[a hydrogen-like model (on r2SCAN's band mass)] MgAl2GeN4 in I-42m, tetragonal, Li(i) (remark: a hydrogen-like estimate): defect donor level below the conduction band edge = 0.07 eV, ionisation energy of the defect's deepest level with respect to the closer band edge = 0.07 eV
[r2SCAN+rVV10, against HSE06's band edges] Cu2Ga2Te3S in C2, monoclinic, Fe(Cu): defect donor level below the conduction band edge = 0.89 eV, ionisation energy of the defect's deepest level with respect to the closer band edge = 0.59 eV, defect emission peak energy = 0.77 eV, classical capture barrier = 1.16 eV